Simulation summary

(1 3 1) LaNiSi₂ surface (space group Cmcm) by DFT-r2SCAN (remark: on (131), C next to La and Ni, H to La, Ni and Si) => energy of CH4's fragments side by side in r2SCAN 0.09 eV
(112̄1) SmIrIn surface (space group P6̄2m) by DFT-r2SCAN (remark: on the IrIn side of (11−21), nearest to Ir) => energy of CH4's fragments side by side in r2SCAN 0.16 eV